Computed values

Crystal; Symmetry; System; Method; Result
La3Bi2ThHO3; No. 25; temperature: 300; r2SCAN meta-GGA; κL along c at 300 K (r2SCAN-BTE) 2.20 W/m·K
Th3RuAsO4Te; P4/nmm; no spin; r2SCAN meta-GGA; ΔHf -2.96 eV/atom